{"compound": "near-interface O vacancy in SiO2/GaN(1-100)", "system": "3.5 Å into the amorphous SiO2 from interface 2, at a site bonded to 2 Si", "method": "HSE06", "remark": "one site in one model; a metastable level; this method missed its lab check", "energy of the +2/+1 transition level relative to the valence-band edge of GaN [eV]": 2.63, "CTL (+2/+1) depth below the GaN CBM [eV]": 0.58, "thermodynamic charge-state transition energy (+2/+1) measured from the valence band top of amorphous SiO2 [eV]": 3.79, "trap level (+2/+1) below EC of a-SiO2 [eV]": 3.68, "energy of the +1/0 transition level relative to the valence-band edge of GaN [eV]": 1.54, "CTL (+1/0) depth below the GaN CBM [eV]": 1.67}
{"compound": "near-interface N vacancy in Al2O3/GaN(0001)", "system": "1.5 Å into the GaN from interface 1, the Ga face, (0001), of GaN against Al2O3", "method": "TASK", "remark": "one site in one model; one charge is only metastable; the defect moves or rebonds away from this site; includes a wider rearrangement of the stack; the same calculation in HSE06 missed its lab check", "energy of the +1/0 transition level relative to the valence-band edge of GaN [eV]": 3.39}